Formula & Symmetry & Case & Method & Nearest-neighbour Na–As distance, charge state -1 [Å] & Na dopant offset from the lattice site at q = -1 [Å] \\
\hline
AlGa7As8 & F-43m & sodium on the gallium site (NaGa), an ordered alloy, on the 24g site with 4 As neighbours at a mean 2.46 Å & r2SCAN meta-GGA & 2.64 & 0.47 \\